Calculated properties

compound; symmetry; system; theory; remark; substitution energy E_sub [eV]
InGaAl2N4; P-42m; substitutional lead on the gallium site, 1/4 substitution; r²SCAN; -; 3.91
LiPdGa2; Fm-3m; Cu substituting for Pd, 1 in 8; PBE; doubtful: it includes the strain energy of another functional's geometry; 1.21
Hf4CN3; Pm-3m; Sn substituting for Hf (next to 6 N), 1 in 16; PBEsol; -; 6.48
GaAlAsSb; P3m1; substitutional titanium on the aluminum site, 1/9 substitution; PW91; doubtful: it includes the strain energy of another functional's geometry; 0.94
Ge2SiN4; Imma; Al substituting for Si, 1 in 4; SevenNet-0 (machine-learned potential); -; 0.59
ScIn3O6; R3; Sn substituting for Sc, 1 in 4; MACE-MPA-0 (machine-learned potential); -; 4.70
NbW3Te8; Pm; substitutional indium on the niobium site, 1/4 substitution; PBE+D3(BJ); -; 2.78
Co3NiSi4; R3; substitutional gold on the nickel site, 1/4 substitution; rev-vdW-DF2; doubtful: it includes the strain energy of another functional's geometry; 2.81
SiC; P3m1; substitutional boron on the carbon site (site 4 of 5), 1/20 substitution; SevenNet-0 (machine-learned potential); -; 1.60
LiMoC2; R-3m; substitutional tungsten on the molybdenum site, 1/7 substitution; r²SCAN; -; -0.19
Ti2NBr; P-6m2; substitutional oxygen on the nitrogen site, 1 in every 9, with -1% equibiaxial strain parallel to (0001) in the ordered crystal's frame; r²SCAN; -; -1.67
Ba4Se3S5; P1; substitutional arsenic on the sulfur site (site 4 of 5), 1/15 substitution; LDA; -; 1.68
CoZn3O4; Pm; substitutional boron on the zinc site (site 3 of 3), 1/12 substitution; PBE; doubtful: it includes the strain energy of another functional's geometry; -0.50
B3 ZnO; -; substitutional aluminum on the zinc site, 1/16 substitution; PET-OMat-S+D3(BJ) (machine-learned potential); -; -2.85
tetragonal SrHfO3; -; substitutional nitrogen on the oxygen site (6-fold site), 1/18 substitution; PBEsol; -; 5.58
WMoSSe3; P3m1; substitutional arsenic on the selenium site (site 3 of 3), doped at 1 in 12, biaxially strained by -2% in the (0001) plane; r2SCAN+rVV10; doubtful: it includes the strain energy of another functional's geometry; 1.68
GeSiO4; C2221; substitutional fluorine on the oxygen site (site 2 of 2), 1/16 substitution; SCAN; doubtful: it includes the strain energy of another functional's geometry; 1.11
rock salt SnTe; Fm-3m; substitutional aluminum on the tin site, 1/16 substitution; PBE; doubtful; 0.30
WGe2; I4/mmm; Sn substituting for Ge, 1 in 18; MACE-MPA-0 (machine-learned potential); -; 0.95
Ti2N2ClBr; Pmm2; substitutional tellurium on the bromine site, 1/4 substitution; PBE+D3(BJ); -; 2.59
GaAl3B2N6; Cm; substitutional zinc on the aluminum site (site 3 of 3), 1/9 substitution; PBEsol; -; 4.23
InGaAl2SbAs3; Pm; substitutional tellurium on the antimony site, 1/4 substitution; PBEsol; doubtful; -0.14
Zr3SiO8; Cmmm; substitutional niobium on the zirconium site (site 2 of 2), 1/6 substitution; r²SCAN; -; 2.53
trigonal Se; P3221; arsenic on a lattice site, 1/27 substitution; MACE-MPA-0+D3(BJ) (machine-learned potential); -; -0.10
alpha-WSi2; -; substitutional manganese on the tungsten site, 1/9 substitution; PBE; -; 0.51
K4Cl3Br; R-3m; substitutional barium on the potassium site (next to 6 Cl), +1% (0001) biaxial strain ({111} of the parent cubic lattice), 1 out of 16 replaced; PET-MAD-S 1.6 (machine-learned potential); -; -0.59
Sn3S2Se4; P3m1; substitutional bromine on the selenium site (site 4 of 4), 1/16 substitution; PET-OMAD-S+D3(BJ) (machine-learned potential); -; -0.86
NaAuTe; P63/mmc; substitutional antimony on the tellurium site, 1/8 substitution; PBEsol; doubtful; 0.69
SnSSe; P-3m1; I substituting for Se, 1 in 8; PBE+D3; doubtful: it includes the strain energy of another functional's geometry; -0.08
4H-ZnS; -; substitutional copper on the zinc site (site 2 of 2), doped at 1 in 16, biaxially strained by +1.6% in the (0001) plane; PBEsol; -; 1.73
CuS2; Pa-3; substitutional selenium on the sulfur site, 1/16 substitution; r²SCAN; doubtful: it includes the strain energy of another functional's geometry; 0.24
PdCd3; Pm-3m; substitutional platinum on the palladium site, 1/8 substitution; SCAN; doubtful: it includes the strain energy of another functional's geometry; 0.08